HSE06 run on TlTaS₃ (space group Pnma), Taᵢ (remark: further charges may be stable) finished: (+/2+) level relative to the valence band maximum = 1.07 eV, (+/2+) level's depth below the conduction band minimum = 0.02 eV, (0/+) level relative to the valence band maximum = 1.09 eV, (0/+) level's depth below the conduction band minimum = 0.00 eV
r2SCAN+rVV10 run on BiAsTe₃ (101̄) surface (space group P2₁/m), top layer 2 Te, then As, from the bulk band edges finished: VBM depth below vacuum = 5.14 eV
r2SCAN run on EuGe2-type CaSi₂ (0001) surface (space group P3̄m1), top layer Ca, then Si finished: work function = 3.51 eV
r2SCAN run on BaZn₃(BO₃)₂F₂ (0001) surface (space group P3̄), top layer a half layer of Ba, then F, from the bulk band edges finished: VBM depth below vacuum = 5.12 eV
r2SCAN+rVV10 run on NaHoSe2 (space group R-3m), (10-11) surface, ending in half a plane of Na over Se (remark: 4f levels left out) finished: azimuthally averaged tensile surface stress = 0.2 N/m
HSE06 run on HfSiO₄ (space group I4₁/amd), Vac_Si (remark: v_Si(-4) may not be converged; v_Si can rearrange into a lower defect; shallow levels aren't counted) finished: lower limit of the stable charge-state range = -4 e
r2SCAN+rVV10 with HSE06 band edges run on Ge4Se9 (space group Pca21), Ge vacancy, site 4a at 0.17 0.81 0.92 (remark: further charges may be stable) finished: (-/0) level relative to the valence band maximum = 1.53 eV, (-/0) level's depth below the conduction band minimum = 0.75 eV, (2-/-) level relative to the valence band maximum = 1.55 eV, (2-/-) level's depth below the conduction band minimum = 0.73 eV
r2SCAN run on Pd₂Si₀.₄₇₆As₀.₅₂₄ (space group P6̄2m), disordered solid solution finished: average volume per atom = 14.9 Å^3/atom
r2SCAN+rVV10 with HSE06 band edges run on BaAgTeF (space group P4/nmm), Dy on Ag's site, in the growth that favours it most finished: formation energy at the VBM for charge state -4 = 14.97 eV
r2SCAN+rVV10 with HSE06 band edges run on La₃SbS₆ (space group Cmc2₁), S_Sb, at the allowed chemical potentials that minimize its formation energy (remark: further charges may be stable) finished: defect formation energy at mid-gap = 1.51 eV
HSE06 run on C-type Y₂O₃, Si_Y-Zr_Y complex finished: E_bind (energy cost of separating the pair) for (Si_Y-Zr_Y)³⁺ formed from Si_Y²⁺ + Zr_Y⁺ = -0.24 eV, E_bind (energy cost of separating the pair) for (Si_Y-Zr_Y)²⁺ formed from Si_Y⁺ + Zr_Y⁺ = -0.07 eV, E_bind (energy cost of separating the pair) for (Si_Y-Zr_Y)⁰ formed from Si_Y⁻ + Zr_Y⁺ = 0.57 eV, E_bind (energy cost of separating the pair) for (Si_Y-Zr_Y)⁻ formed from Si_Y⁻ + Zr_Y⁰ = 0.62 eV, E_bind (energy cost of separating the pair) for (Si_Y-Zr_Y)²⁻ formed from Si_Y⁻ + Zr_Y⁻ = 0.47 eV
HSE06 run on C9H11ClCuN6 (space group Pmn21), (100) surface, ending in H over H and N, from the bulk band edges finished: electron affinity χ = 2.09 eV